Calculated properties

1. CuYLaO₄ [I4mm], neutral Y self-interstitial (Yᵢ), 35-atom supercell, referenced to the pure elements: DFT-PBEsol (remark: doubtful) formation energy -1.69 eV
2. Zn₃Hg₂S₄Se [Cm], neutral Se-on-S antisite defect (Se_S) (next to 1 Hg and 3 Zn), 30-atom supercell, referenced to the pure elements: r2SCAN+D4 formation energy 0.21 eV
3. ZnMg₂O₃ [P2₁/m], neutral O monovacancy (V_O) (next to 3 Mg and 3 Zn), 24-atom supercell, referenced to the pure elements: DFT (r2SCAN) formation energy 5.62 eV
4. ilmenite-type NbNaO₃ [R3̄], neutral Nb monovacancy (V_Nb), 40-atom supercell, referenced to the pure elements: DFT-PBEsol formation energy 17.51 eV